Relaxed structures from a DFT study of the reaction Ni(CO)4 → Ni(CO)3* + CO* (dissociative adsorption) on bare W(110)

They can include metastable forms and reference structures, such as a clean host or a free molecule. Learned potentials proposed many of the starting structures, and made any amorphous part.

A slab (C4NiO4W64), relaxed in r2SCAN+rVV10 with the first 32 atoms held:
73
Lattice="10.9511 0 0 -3.6504 10.3248 0 0 0 27.5" pbc="T T F"
W 0.913 1.291 6
W 3.65 1.291 6
W 6.388 1.291 6
W 9.126 1.291 6
W 0 3.872 6
W 2.738 3.872 6
W 5.475 3.872 6
W 8.213 3.872 6
W -0.913 6.453 6
W 1.825 6.453 6
W 4.563 6.453 6
W 7.301 6.453 6
W -1.825 9.034 6
W 0.913 9.034 6
W 3.65 9.034 6
W 6.388 9.034 6
W 0 0 8.235
W 2.738 0 8.235
W 5.476 0 8.235
W 8.213 0 8.235
W -0.913 2.581 8.235
W 1.825 2.581 8.235
W 4.563 2.581 8.235
W 7.301 2.581 8.235
W -1.825 5.162 8.235
W 0.913 5.162 8.235
W 3.65 5.162 8.235
W 6.388 5.162 8.235
W -2.738 7.744 8.235
W 0 7.744 8.235
W 2.738 7.744 8.235
W 5.475 7.744 8.235
W 3.629 1.247 10.432
W 5.501 3.898 10.444
W 7.318 6.472 10.45
W -1.839 9.007 10.449
W 0.91 1.278 10.489
W 6.391 1.289 10.516
W 9.105 1.313 10.495
W 0.021 3.86 10.494
W 2.73 3.872 10.487
W 8.22 3.894 10.465
W -0.894 6.443 10.481
W 1.841 6.438 10.49
W 4.57 6.456 10.49
W 0.906 9.023 10.481
W 3.63 9.044 10.49
W 6.369 9.046 10.48
W 4.51 2.636 12.524
W -0.898 2.571 12.638
W 6.436 5.2 12.646
W 9.118 5.152 12.621
W -2.732 7.746 12.599
W 0.012 7.738 12.623
W 2.749 7.754 12.632
W 5.475 7.763 12.624
W -0.933 10.274 12.641
W 7.275 10.318 12.625
W 1.804 2.549 12.742
W 0.984 5.122 12.655
W 4.61 10.287 12.731
W 7.317 2.614 12.796
W 3.664 5.208 12.756
W 1.783 10.305 12.773
C 4.051 1.086 14.007
C 5.476 3.738 13.996
C 7.306 1.154 14.337
O 2.744 1.2 14.376
O 5.182 4.971 14.43
Ni 5.6 1.958 14.736
O 7.992 0.277 14.902
C 5.434 1.977 16.512
O 5.32 1.989 17.643

A slab (C4NiO4W64), relaxed in r2SCAN+rVV10 with the first 32 atoms held:
73
Lattice="10.9511 0 0 -3.6504 10.3248 0 0 0 27.5" pbc="T T F"
W 0.913 1.291 6
W 3.65 1.291 6
W 6.388 1.291 6
W 9.126 1.291 6
W 0 3.872 6
W 2.738 3.872 6
W 5.475 3.872 6
W 8.213 3.872 6
W -0.913 6.453 6
W 1.825 6.453 6
W 4.563 6.453 6
W 7.301 6.453 6
W -1.825 9.034 6
W 0.913 9.034 6
W 3.65 9.034 6
W 6.388 9.034 6
W 0 0 8.235
W 2.738 0 8.235
W 5.476 0 8.235
W 8.213 0 8.235
W -0.913 2.581 8.235
W 1.825 2.581 8.235
W 4.563 2.581 8.235
W 7.301 2.581 8.235
W -1.825 5.162 8.235
W 0.913 5.162 8.235
W 3.65 5.162 8.235
W 6.388 5.162 8.235
W -2.738 7.744 8.235
W 0 7.744 8.235
W 2.738 7.744 8.235
W 5.475 7.744 8.235
W 5.49 3.918 10.43
W 0.915 1.264 10.466
W 3.639 1.282 10.472
W 6.391 1.292 10.474
W 9.124 1.289 10.479
W 0.018 3.853 10.493
W 2.726 3.872 10.492
W 8.216 3.887 10.477
W -0.901 6.445 10.479
W 1.833 6.451 10.481
W 4.572 6.458 10.486
W 7.313 6.461 10.472
W -1.839 9.022 10.458
W 0.904 9.044 10.496
W 3.631 9.044 10.484
W 6.375 9.033 10.483
W 8.166 0.004 12.645
W -0.906 2.56 12.63
W 4.669 2.591 12.564
W 7.338 2.554 12.622
W 9.114 5.147 12.637
W -0.008 7.73 12.622
W 2.712 7.747 12.635
W 8.208 7.737 12.616
W 5.457 7.766 12.618
W -3.625 10.32 12.629
W 0.833 5.203 12.724
W 3.629 5.183 12.713
W 6.408 5.151 12.717
W -0.952 10.31 12.68
W 1.823 2.562 12.776
W 1.813 10.306 12.764
C 3.75 1.5 14.022
C 4.823 4.631 14.306
O 3.958 0.246 14.447
C 1.667 3.916 14.367
Ni 3.456 3.283 14.755
O 1.005 4.815 14.906
O 5.912 4.857 14.864
C 3.589 3.255 16.536
O 3.69 3.226 17.668

A slab (C4NiO4W64), relaxed in r2SCAN+rVV10 with the first 32 atoms held:
73
Lattice="10.9511 0 0 -3.6504 10.3248 0 0 0 27.5" pbc="T T F"
W 0.913 1.291 6
W 3.65 1.291 6
W 6.388 1.291 6
W 9.126 1.291 6
W 0 3.872 6
W 2.738 3.872 6
W 5.475 3.872 6
W 8.213 3.872 6
W -0.913 6.453 6
W 1.825 6.453 6
W 4.563 6.453 6
W 7.301 6.453 6
W -1.825 9.034 6
W 0.913 9.034 6
W 3.65 9.034 6
W 6.388 9.034 6
W 0 0 8.235
W 2.738 0 8.235
W 5.476 0 8.235
W 8.213 0 8.235
W -0.913 2.581 8.235
W 1.825 2.581 8.235
W 4.563 2.581 8.235
W 7.301 2.581 8.235
W -1.825 5.162 8.235
W 0.913 5.162 8.235
W 3.65 5.162 8.235
W 6.388 5.162 8.235
W -2.738 7.744 8.235
W 0 7.744 8.235
W 2.738 7.744 8.235
W 5.475 7.744 8.235
W 0.911 1.297 10.471
W 3.654 1.278 10.484
W 6.363 1.281 10.454
W 9.123 1.288 10.478
W -0.015 3.882 10.486
W 2.74 3.866 10.476
W 5.47 3.88 10.487
W 8.211 3.887 10.482
W 1.83 6.447 10.476
W 4.577 6.445 10.486
W -0.904 6.467 10.457
W 7.33 6.452 10.471
W -1.826 9.04 10.48
W 0.915 9.025 10.471
W 3.636 9.036 10.481
W 6.387 9.032 10.474
W 2.714 0 12.613
W 10.946 0.005 12.643
W 7.388 2.541 12.642
W 1.821 2.585 12.63
W 0.889 5.155 12.629
W 0.009 7.749 12.617
W 5.487 7.748 12.626
W 8.222 7.714 12.622
W 2.742 7.762 12.637
W 4.596 10.3 12.629
W 5.503 0.001 12.728
W -0.874 2.53 12.655
W 4.539 2.591 12.704
W -1.828 5.186 12.744
W 3.551 5.225 12.714
W 6.341 5.174 12.73
C 8.005 3.793 14.171
C 5.406 1.655 14.325
C 5.049 4.912 14.357
O 8.931 4.478 14.744
Ni 6.181 3.413 14.766
O 5.567 0.554 14.881
O 3.979 5.238 14.894
C 6.196 3.373 16.556
O 6.216 3.339 17.691

A slab (C4NiO4W64), relaxed in r2SCAN+rVV10 with the first 32 atoms held:
73
Lattice="10.9511 0 0 -3.6504 10.3248 0 0 0 27.5" pbc="T T F"
W 0.913 1.291 6
W 3.65 1.291 6
W 6.388 1.291 6
W 9.126 1.291 6
W 0 3.872 6
W 2.738 3.872 6
W 5.476 3.872 6
W 8.213 3.872 6
W -0.913 6.453 6
W 1.825 6.453 6
W 4.563 6.453 6
W 7.301 6.453 6
W -1.825 9.034 6
W 0.913 9.034 6
W 3.65 9.034 6
W 6.388 9.034 6
W 0 0 8.235
W 2.738 0 8.235
W 5.476 0 8.235
W 8.213 0 8.235
W -0.913 2.581 8.235
W 1.825 2.581 8.235
W 4.563 2.581 8.235
W 7.301 2.581 8.235
W -1.825 5.162 8.235
W 0.913 5.162 8.235
W 3.65 5.162 8.235
W 6.388 5.162 8.235
W -2.738 7.744 8.235
W 0 7.744 8.235
W 2.738 7.744 8.235
W 5.476 7.744 8.235
W 0.875 9.006 10.429
W 0.917 1.284 10.48
W 3.646 1.302 10.492
W 6.393 1.304 10.472
W 9.113 1.296 10.495
W 0.011 3.863 10.479
W 2.761 3.862 10.492
W 5.501 3.877 10.466
W 8.22 3.889 10.458
W -0.916 6.439 10.472
W 1.812 6.445 10.477
W 4.564 6.455 10.479
W 7.297 6.465 10.483
W -1.827 9.024 10.486
W 3.65 9.031 10.474
W 6.373 9.05 10.483
W 10.938 0.023 12.635
W -0.902 2.593 12.622
W 6.401 5.14 12.629
W -1.821 5.169 12.616
W 0.923 5.178 12.637
W 3.672 5.163 12.629
W 2.776 7.718 12.621
W 5.458 7.785 12.644
W 8.186 7.753 12.618
W 1.851 10.222 12.565
W 2.712 0.014 12.713
W 1.761 2.643 12.722
W 7.301 2.623 12.681
W 0.019 7.729 12.713
W 8.228 0.018 12.763
W 4.581 2.588 12.776
C 6.223 1.126 14.022
C -0.025 9.394 14.307
O 7.475 1.351 14.447
C 3.25 2.283 14.367
Ni 4.444 0.809 14.756
O 2.181 2.609 14.905
O 0.127 8.293 14.866
C 4.516 0.696 16.538
O 4.578 0.619 17.67

A slab (C4NiO4W64), relaxed in r2SCAN+rVV10 with the first 32 atoms held:
73
Lattice="10.9511 0 0 -3.6504 10.3248 0 0 0 27.5" pbc="T T F"
W 0.913 1.291 6
W 3.65 1.291 6
W 6.388 1.291 6
W 9.126 1.291 6
W 0 3.872 6
W 2.738 3.872 6
W 5.475 3.872 6
W 8.213 3.872 6
W -0.913 6.453 6
W 1.825 6.453 6
W 4.563 6.453 6
W 7.301 6.453 6
W -1.825 9.034 6
W 0.913 9.034 6
W 3.65 9.034 6
W 6.388 9.034 6
W 0 0 8.235
W 2.738 0 8.235
W 5.476 0 8.235
W 8.213 0 8.235
W -0.913 2.581 8.235
W 1.825 2.581 8.235
W 4.563 2.581 8.235
W 7.301 2.581 8.235
W -1.825 5.162 8.235
W 0.913 5.162 8.235
W 3.65 5.162 8.235
W 6.388 5.162 8.235
W -2.738 7.744 8.235
W 0 7.744 8.235
W 2.738 7.744 8.235
W 5.475 7.744 8.235
W 0.918 1.287 10.482
W 3.652 1.297 10.465
W 6.396 1.301 10.475
W 9.116 1.302 10.495
W 0.005 3.868 10.489
W 2.733 3.858 10.467
W 5.485 3.878 10.491
W 8.224 3.883 10.466
W -0.908 6.438 10.474
W 1.821 6.451 10.498
W 4.574 6.461 10.454
W 7.302 6.451 10.476
W -1.825 9.014 10.472
W 0.89 9.022 10.452
W 3.639 9.036 10.481
W 6.386 9.042 10.467
W 4.514 2.638 12.644
W 10.041 2.568 12.639
W 0.902 5.147 12.65
W 6.394 5.148 12.628
W -1.821 5.155 12.629
W 5.479 7.735 12.623
W 8.191 7.734 12.606
W 2.769 7.762 12.626
W 4.608 10.283 12.639
W 7.288 10.321 12.643
W 2.692 0.005 12.663
W 5.53 0.005 12.658
W 1.827 2.568 12.677
W 3.649 5.152 12.729
W 0.013 7.757 12.725
W 7.294 2.584 12.78
C 5.919 1.411 14.163
C -0.069 9.414 14.301
C 2.714 5.538 14.477
Ni 4.09 0.977 14.598
O 6.856 2.098 14.753
O 0.188 8.354 14.892
O 2.21 5.702 15.517
C 3.649 1.789 16.113
O 3.348 2.346 17.059

A slab (C4NiO4W64), relaxed in r2SCAN+rVV10 with the first 32 atoms held:
73
Lattice="10.9511 0 0 -3.6504 10.3248 0 0 0 27.5" pbc="T T F"
W 0.913 1.291 6
W 3.65 1.291 6
W 6.388 1.291 6
W 9.126 1.291 6
W 0 3.872 6
W 2.738 3.872 6
W 5.475 3.872 6
W 8.213 3.872 6
W -0.913 6.453 6
W 1.825 6.453 6
W 4.563 6.453 6
W 7.301 6.453 6
W -1.825 9.034 6
W 0.913 9.034 6
W 3.65 9.034 6
W 6.388 9.034 6
W 0 0 8.235
W 2.738 0 8.235
W 5.476 0 8.235
W 8.213 0 8.235
W -0.913 2.581 8.235
W 1.825 2.581 8.235
W 4.563 2.581 8.235
W 7.301 2.581 8.235
W -1.825 5.162 8.235
W 0.913 5.162 8.235
W 3.65 5.162 8.235
W 6.388 5.162 8.235
W -2.738 7.744 8.235
W 0 7.744 8.235
W 2.738 7.744 8.235
W 5.475 7.744 8.235
W 8.217 3.896 10.449
W 0.903 1.278 10.459
W 3.64 1.281 10.486
W 6.383 1.292 10.479
W 9.111 1.306 10.497
W 0.017 3.855 10.495
W 2.733 3.859 10.475
W 5.485 3.861 10.477
W -0.907 6.448 10.469
W 1.833 6.451 10.481
W 4.585 6.467 10.451
W 7.295 6.477 10.471
W -1.825 9.033 10.478
W 0.905 9.024 10.457
W 3.655 9.039 10.5
W 6.378 9.05 10.473
W 2.729 0.004 12.621
W 10.941 0.002 12.622
W -0.906 2.59 12.638
W 4.586 2.555 12.645
W 9.122 5.147 12.624
W 0.869 5.197 12.649
W 3.597 5.168 12.648
W -2.718 7.746 12.607
W -0.001 7.729 12.625
W 2.704 7.74 12.619
W 6.427 5.162 12.666
W 5.462 7.746 12.741
W 1.798 10.317 12.72
W 4.59 10.318 12.656
W 1.847 2.566 12.774
W 7.296 2.557 12.763
C 6.596 1.288 14.132
C 3.211 3.745 14.161
C 5.536 6.074 14.318
Ni 4.982 4.256 14.646
O 2.221 3.111 14.738
O 6.078 0.411 14.851
O 5.348 7.161 14.892
C 5.353 3.639 16.275
O 5.601 3.218 17.302

A slab (C4NiO4W64), relaxed in r2SCAN+rVV10 with the first 32 atoms held:
73
Lattice="10.9511 0 0 -3.6504 10.3248 0 0 0 27.5" pbc="T T F"
W 0.913 1.291 6
W 3.65 1.291 6
W 6.388 1.291 6
W 9.126 1.291 6
W 0 3.872 6
W 2.738 3.872 6
W 5.475 3.872 6
W 8.213 3.872 6
W -0.913 6.453 6
W 1.825 6.453 6
W 4.563 6.453 6
W 7.301 6.453 6
W -1.825 9.034 6
W 0.913 9.034 6
W 3.65 9.034 6
W 6.388 9.034 6
W 0 0 8.235
W 2.738 0 8.235
W 5.476 0 8.235
W 8.213 0 8.235
W -0.913 2.581 8.235
W 1.825 2.581 8.235
W 4.563 2.581 8.235
W 7.301 2.581 8.235
W -1.825 5.162 8.235
W 0.913 5.162 8.235
W 3.65 5.162 8.235
W 6.388 5.162 8.235
W -2.738 7.744 8.235
W 0 7.744 8.235
W 2.738 7.744 8.235
W 5.475 7.744 8.235
W 0.909 1.267 10.449
W 3.641 1.301 10.477
W 6.393 1.304 10.475
W 9.109 1.307 10.495
W 0.015 3.856 10.497
W 2.743 3.871 10.479
W 5.486 3.881 10.486
W 8.223 3.885 10.459
W -0.903 6.437 10.473
W 1.821 6.448 10.5
W 4.571 6.463 10.456
W 7.3 6.454 10.478
W -1.819 9.011 10.471
W 0.89 9.02 10.451
W 3.643 9.037 10.481
W 6.383 9.039 10.469
W 0.004 0.016 12.624
W 4.54 2.607 12.646
W 10.032 2.573 12.638
W -1.814 5.16 12.622
W 6.397 5.159 12.621
W 2.772 7.747 12.619
W 8.194 7.742 12.607
W 5.477 7.759 12.625
W 1.879 10.319 12.647
W 4.607 10.29 12.649
W 2.699 0 12.666
W 0.886 5.169 12.656
W 3.678 5.171 12.72
W 0.014 7.741 12.741
W 1.83 2.605 12.763
W 7.279 2.597 12.774
C 2.532 3.874 14.132
C 5.916 1.416 14.161
C -0.058 9.414 14.318
Ni 4.146 0.906 14.647
O 6.908 2.05 14.738
O 3.052 4.749 14.851
O 0.129 8.326 14.89
C 3.773 1.522 16.276
O 3.524 1.942 17.303

A slab (C4NiO4W64), relaxed in r2SCAN+rVV10 with the first 32 atoms held:
73
Lattice="10.9511 0 0 -3.6504 10.3248 0 0 0 27.5" pbc="T T F"
W 0.913 1.291 6
W 3.65 1.291 6
W 6.388 1.291 6
W 9.126 1.291 6
W 0 3.872 6
W 2.738 3.872 6
W 5.476 3.872 6
W 8.213 3.872 6
W -0.913 6.453 6
W 1.825 6.453 6
W 4.563 6.453 6
W 7.301 6.453 6
W -1.825 9.034 6
W 0.913 9.034 6
W 3.65 9.034 6
W 6.388 9.034 6
W 0 0 8.235
W 2.738 0 8.235
W 5.476 0 8.235
W 8.213 0 8.235
W -0.913 2.581 8.235
W 1.825 2.581 8.235
W 4.563 2.581 8.235
W 7.301 2.581 8.235
W -1.825 5.162 8.235
W 0.913 5.162 8.235
W 3.65 5.162 8.235
W 6.388 5.162 8.235
W -2.738 7.744 8.235
W 0 7.744 8.235
W 2.738 7.744 8.235
W 5.476 7.744 8.235
W 0.918 1.282 10.481
W 3.653 1.273 10.474
W 6.405 1.308 10.469
W 9.139 1.31 10.456
W 0.002 3.872 10.482
W 2.746 3.857 10.486
W 5.479 3.887 10.463
W 8.213 3.878 10.477
W -0.928 6.443 10.469
W 1.804 6.446 10.467
W 4.562 6.457 10.471
W 7.294 6.464 10.479
W -1.816 9.023 10.498
W 0.909 9.026 10.483
W 3.634 9.036 10.465
W 6.375 9.044 10.493
W 2.71 0.049 12.637
W -0.907 2.61 12.614
W 7.314 2.605 12.627
W 3.64 5.147 12.638
W -1.829 5.173 12.634
W 0.905 5.167 12.625
W 6.368 5.183 12.626
W 2.76 7.657 12.607
W 8.205 7.748 12.636
W 8.24 0.059 12.7
W 1.832 2.586 12.651
W 4.572 2.589 12.736
W 5.466 7.727 12.67
W -3.634 10.323 12.666
W 1.813 10.308 12.713
W 0.013 7.743 12.788
C 1.367 8.969 14.182
Ni 3.365 9.033 14.514
C 5.464 10.131 14.519
C 5.378 2.338 14.569
O 0.488 8.225 14.777
O 6.075 10.113 15.522
O 5.819 2.236 15.638
C 3.574 7.896 15.857
O 3.701 7.111 16.672
